DFT results

1. monoclinic Sr4Al2Ge2BiAs (space group #6): PBEsol (remark: doubtful: the cell and its end members may not have kept one structure) ΔH_mix relative to Sr2AlGeAs (P21/m) and Sr2AlGeBi (P21/m) 71.28 meV/atom